Computed values

optB88-vdW//rev-vdW-DF2 run on CH3CH(CH)NC(CH3)NCH(CH2)CH3* dissociation to CH3CH(CH)NC(CH3)NCH(CH)CH3* + H* at the (0001) surface of cobalt (remark: not checked against measurements) finished: reaction energy (each species adsorbed separately) = -0.17 eV
PBE0-D3(BJ)//ωB97X-D3(BJ) run on ionizing collision of an electron with a free CHClBrI molecule producing CHClI + Br⁺ + 2e finished: thermochemical threshold energy at 0 K = 14.18 eV
PBEsol ΔSCF on r2SCAN+rVV10 geometries run on TiO2(101) (anatase, clean surface), F atom (in F5Mo; bonded to Mo; F-Mo 1.81 Å; one of 2 alike) of reacted MoF6 (split into F5Mo (on O and Ti) and F (on Ti)), areal coverage of 0.86 per square nanometer (remark: its lab check passed, but had no case like this; other products may be lower; less sure, as electrons probably drifted into a level that the hole pulls down) finished: core-level F 1s binding energy (from the vacuum level of the adsorbate-free surface, calibrated to one measured line) = 691.17 eV
ωB97M-V//r2SCAN+rVV10 with a CCSD(T) cluster correction run on Si(100)-(2×1)-H with singly H-terminated dimer atoms, reaction Si-H* + SiMe3(NEt2) → Si-SiMe3* + HNEt2 (ligand exchange on a hydrogen-ended surface), 1.18 nm² surface cell (remark: not checked against measurements) finished: adsorption energy before reaction (negative if bound) = -0.66 eV, reaction energy (from the separated reactants to the separated products) = 0.03 eV, reaction energy (from the separated reactants to the adsorbed products, before desorption) = -0.35 eV, desorption energy of the gaseous product = 0.38 eV
transition-state theory on HSE06-D3(BJ)//r2SCAN+rVV10 run on a-InGaZnO4 with an OH site density of 6.9 sites/nm², reaction MoO2Cl2 → MoO2Cl* + Cl* at a full inhibitor layer of (dimethylamino)trimethylsilane (bound by SiMe3(NMe2) + H* → SiC3H9* + C2H7N; 3.4 per nm²), less one molecule per cell,, cell footprint 1.16 nm², gas pressure set to 10 Pa (remark: not checked against measurements; one patch of a glass that a learned potential made; the slab has a lower form; with estimated vibrations) finished: log10 of the forward rate per site in s⁻¹, ignoring the reverse reaction (400 °C) = 4.2
DFT (r2SCAN) run on cubic Rh [Fm-3m], substitutional Ge on the Rh site at the (111) intrinsic stacking fault finished: Bader charge of Ge (on the site nearest the fault plane) = 0.46 e, distance from Ge to its nearest atom (on the site nearest the fault plane) = 2.677 Å, Bader charge of Ge (far from the fault) = 0.46 e, distance from Ge to its nearest atom (far from the fault) = 2.68 Å, relaxation volume (far from the fault) = 0.3 Å³
DD-r2SCAN run on GaN, substitutional Ir impurity at the Ga site, total spin moment of 0 μB in the +2 charge state and 1 μB in the +1 charge state (remark: such values missed their lab check) finished: relaxation energy (charge +2, from the geometry of charge +1) = 0.64 eV, Huang Rhys factor (charge +2, from the geometry of charge +1) = 14, effective phonon energy (charge +2, along the +2/+1 configuration coordinate) = 40 meV, relaxation energy (charge +1, from the geometry of charge +2) = 0.66 eV, Huang Rhys factor (charge +1, from the geometry of charge +2) = 14, effective phonon energy (charge +1, along the +2/+1 configuration coordinate) = 41 meV
r2SCAN with HSE06 band edges run on monoclinic ZrO2, substitutional Er impurity at the Zr site, growth conditions chosen to minimise the dopant's formation energy, chemical potentials of -8.09 eV (Er) and -9.04 eV (Zr) referenced to the elements (remark: the guest's 4f shell is frozen; not checked against measurements) finished: formation energy with Fermi level at valence band top (charge -1) = 2.59 eV, formation energy with Fermi level in mid gap = -0.01 eV
r2SCAN+rVV10 run on single Ir adatom on a free-standing pristine 1T-ZrS2 monolayer (remark: not checked against measurements; may not be converged) finished: barrier to pass through the sheet from where it lands = 2.03 eV
transition-state theory on rev-vdW-DF2//r2SCAN+rVV10 run on a-HfO2 with an OH site density of 6.7 sites/nm², benzotriazole adsorbed, 1.19 nm² supercell (remark: not checked against measurements; one patch of a glass that a learned potential made) finished: Arrhenius activation energy of molecular desorption (250 °C) = 1.28 eV, log10 of the rate constant of molecular desorption in s⁻¹ (150 °C) = 3.2, log10 of the rate constant of molecular desorption in s⁻¹ (250 °C) = 6.1, log10 of the rate constant of molecular desorption in s⁻¹ (350 °C) = 8.1, log10 of the rate constant of molecular desorption in s⁻¹ (450 °C) = 9.5
LDA on PBEsol geometries run on cubic TiN [Fm-3m], randomly distributed substitutional Al on Ti sites, defect-to-lattice-site ratio 2.9:100, corresponding to 6% of the titanium positions finished: density of states at the Fermi level = 0.39 states/(eV atom)
ωB97M-V/SMD//B3LYP-D4 run on aqueous cleavage of the Si-C bond of SiF-CH2 at a corner of the cage Si4(CH2)6, whose other corners bear H (a cluster model of SiC) by water, model with 3 extra explicit waters, reacting associatively in pure water (remark: this method missed its lab check) finished: Gibbs energy of the reactant complex relative to the separated reactants (25 °C) = 21.7 kJ/mol, Gibbs energy of the first transition state relative to the separated reactants (Si-O forms, 25 °C) = 124.5 kJ/mol, Gibbs energy of the first intermediate relative to the separated reactants (adduct, 25 °C) = 115.1 kJ/mol, Gibbs energy of the second intermediate relative to the separated reactants (adduct, 25 °C) = 151.3 kJ/mol, Gibbs energy of the third transition state relative to the separated reactants (Si-C breaks and H transfer, 25 °C) = 190.1 kJ/mol, Gibbs energy of the product complex relative to the separated reactants (25 °C) = -57.5 kJ/mol
LAK on r2SCAN geometries run on amorphous multicomponent oxide with In, Ga and Zn cations in a mole ratio of 1:1:4, O atom (bonded to 4 Zn; 3.24 Å from the defect) at an O vacancy (charge 0; the missing O was bonded to 4 Zn; nearest metals Zn at 1.7 Å, Zn at 1.8 Å, Zn at 2.0 Å, Zn at 2.1 Å and Zn at 2.8 Å) (remark: such values missed their lab check; a learned potential made the glass) finished: quadrupole coupling C_Q of ¹⁷O = -1.42 MHz
hybrid DFT (HSE06) run on Mg replacing Ga, plus added H, near the interface of an amorphous HfO2 layer on amorphous InGa3Zn2O8, d_int = 2.9 Å (in a-InGa3Zn2O8, from interface #1) (remark: one site in one model) finished: net spin moment (charge state +1) = 1 μB, largest Hirshfeld spin of one atom, on O (charge state +1) = 0.71 μB
B3LYP-D4/C-PCM run on second transition state in the aqueous cleavage of the Si-O bond of Si(OH)3-OSi(OH)3 (a cluster model of SiO2) by HO2⁻ (keeping its O-O bond), 3 further explicit waters, etchant at 1 mol/L, associative path; at this point: Si-O breaks finished: Si-O distance (bond to the leaving group) = 2.319 Å, magnitude of the imaginary frequency = 181 cm-1
rev-vdW-DF2 run on HBr decomposition (HBr* → Br* + H*) over N-modified Mo(110) with 8.0 N adatoms per nm², surface cell area 1.12 nm² (remark: not checked against measurements) finished: reaction energy (each species adsorbed separately) = -1.29 eV
ωB97X-D3(BJ) run on gaseous SnI⁺, singlet, cation of: tin monoiodide finished: Sn-I distance = 2.548 Å
r2SCAN-D4//ωB97X-D3(BJ) run on gas-phase dissociative ionization e⁻ + ZrF4(PMe3) → ZrF4⁺ + PMe3 + 2 e⁻ (remark: not checked against measurements) finished: thermochemical threshold energy at 0 K = 14.32 eV
HSE06 on r2SCAN+rVV10 geometries run on hexagonal AlN (layered, sheets fixed flat) with an average La cation-site occupancy of 16.7% and the dopants in successively filled adjacent layers perpendicular to c, Al40La8N48 supercell, zero stress (remark: not checked against measurements) finished: highest filled level relative to the wurtzite phase's (aligned at the anions) = 1.37 eV, lowest empty level relative to the wurtzite phase's (aligned at the anions) = 0.32 eV
HSE06 on r2SCAN geometries run on amorphous multicomponent oxide with In, Ga and Zn cations in a mole ratio of 1:3:2, O atom (bonded to 1 In, 2 Ga and 1 Zn; 3.22 Å from the defect) at an O vacancy (charge 0; the missing O was bonded to 3 In and 1 Ga; nearest metals Ga at 1.7 Å, In at 2.2 Å, In at 2.5 Å, In at 2.6 Å and Zn at 3.1 Å) (remark: such values missed their lab check; a learned potential made the glass) finished: quadrupole coupling C_Q of ¹⁷O = -1.85 MHz
r2SCAN-D4//PBE0-D3(BJ) run on gas-phase reaction NbF4 → NbF3 + F (remark: not checked against measurements; a ground state's spin is unsure) finished: reaction enthalpy at 298 K = 566.4 kJ/mol
DFT (r2SCAN) run on amorphous multicomponent oxide with In, Ga and Zn cations in a mole ratio of 5:1:3, O atom (bonded to 4 In; 2.92 Å from the defect) at an O vacancy holding one H (charge -1; as H on metal; the missing O was bonded to 2 In, 1 Ga and 1 Zn; nearest metals Ga at 2.0 Å, In at 2.2 Å, In at 2.2 Å, Zn at 2.3 Å and In at 3.4 Å) (remark: such values missed their lab check; a learned potential made the glass; it may ionize in a larger cell; metals trap two of the electrons, and in HSE06 such forms are almost never as stable as charge +1) finished: quadrupole coupling C_Q of ¹⁷O = -2.36 MHz, field-gradient asymmetry η = 0.77
B2GP-PLYP-D3(BJ)//ωB97X-D3(BJ) run on gas-phase ion-pair dissociation e⁻ + InF2 → InF⁺ + F⁻ + e⁻ (remark: not checked against measurements) finished: thermochemical threshold energy at 0 K = 9.16 eV
PBEsol ΔSCF on r2SCAN+rVV10 geometries run on clean α-Al2O3(0001), surface Al atom (bonded to 3 O, and to Cl of the adsorbate; 0.3 Å above the adsorbate-free surface's top heavy atom) beside intact adsorbed MoOCl4, areal coverage of 0.73 per square nanometer (remark: its lab check passed, but had no case like this; partly dissociated, with a bond stretched by over 18%; its calibration, in a metal, may not carry over; a bond of the surface opens) finished: core-level Al 2p3/2 binding energy (from the vacuum level of the adsorbate-free surface, calibrated to one measured line) = 78.59 eV
DFT (PBEsol) run on rutile TiO2 with 4 Ga for Ti and 4 Ta for Ti in 8 formula units, lowest arrangement found, stress-free, space group P-421m, the ideal rutile cell's axes a ≤ b, single domain at 0 K and fixed strain (remark: the same calculation in r2SCAN+rVV10 missed its lab check; undoped rutile TiO2 comes out much too soft) finished: mean static permittivity = 32.5, static permittivity along a = 36.3, static permittivity along b = 36.3, static permittivity along c = 24.8
optB88-vdW//rev-vdW-DF2 run on reaction Ru(C2H5)Cp(CO)2* → Ru(cyclo[CCHCHCHCH])(C2H5)(CO)2* + H* on Ru(0001) precovered with 10.1 O per nm², surface cell area 1.59 nm² (remark: the same calculation in rev-vdW-DF2 missed its lab check on clean surfaces' barriers; any barrier to entering the layer is left out) finished: energy of the transition state relative to the gas-phase reactant = -0.09 eV
r2SCAN-D4//ωB97X-D3(BJ) run on the gas-phase dissociative electron attachment e⁻ + In(vinyl) → In + C2H3⁻ (remark: not checked against measurements) finished: thermochemical threshold energy at 0 K = 1.92 eV
r2SCAN+rVV10 run on (101) surface of α-cristobalite SiO2 bearing 2.4 trimethylsiloxy and 2.4 OH groups per square nanometer, B atom (bonded to 3 F, and to O of the surface) of intact adsorbed BF3, areal coverage of 0.61 per square nanometer (remark: one of several forms of this termination) finished: shortest bond length B-F = 1.35 Å, longest bond length B-F = 1.37 Å, bond length B-O (to the surface) = 1.70 Å, height above the adsorbate-free surface's top heavy atom = -2.0 Å
hybrid DFT (HSE06) run on wurtzite-type GaN with zinc substituted on 8.33% and zirconium on 8.33% of the cation sites, unstressed, disorder represented by a single Ga40Zn4Zr4N48 quasirandom cell (remark: not checked against measurements) finished: electromechanical coupling kt² = 3.6 %
transition-state theory on r2SCAN+rVV10 (no better than guessing on published processes) run on bare W(110) versus 4H-SiC(0001), with one H on each top Si atom, initial uptake of tetrakis(dimethylamido)hafnium after the inhibitor (dimethylamino)trimethylsilane (100 Pa; a layer with a one-molecule gap in each cell wherever it stays), gas-phase precursor at a pressure of 10 Pa (remark: this method missed its lab check on sticking probabilities; first steps on ideal surfaces, not a film's selectivity; this approach missed its lab check on selectivity; uptake on H-terminated SiC is rough; uptake on W(110) may be too high) finished: log10 of the uptake rate on W(110) over that on H-terminated SiC (150 °C) = 14.5, log10 of the uptake rate on W(110) over that on H-terminated SiC (250 °C) = 13.6, log10 of the uptake rate on W(110) over that on H-terminated SiC (350 °C) = 12.8
RPBE//rev-vdW-DF2 run on Cl adatom on Al/Co-terminated CoAl(110) (remark: the same calculation in rev-vdW-DF2 missed its lab check) finished: adsorption energy (negative if bound) = -3.24 eV, formation energy (against HCl(g) and H2(g)) = -1.04 eV
ωB97M-V/SMD//B3LYP-D4 with 12 explicit outer waters run on the aqueous half-reaction [Cu(C3H6NO2)(H2O)3]⁺ + e⁻ ⇌ [Cu(C3H6NO2)(H2O)] + 2 H2O, ligand, in any protonation state: L-alaninate (remark: the method's mean absolute error on like measurements is 0.19 V) finished: standard reduction potential vs SHE = -0.11 V